Calculated properties

Q: What does r2SCAN give for Rb3TlO3 (C2/m, No. 12)?
A: The ΔE_hull is 9 meV atom⁻¹, the crystal binding energy relative to isolated atoms is 3.03 eV/atom, the calculated density is 5.31 g/cm³ and the formation energy per atom including spin-orbit coupling is -1.193 eV/atom.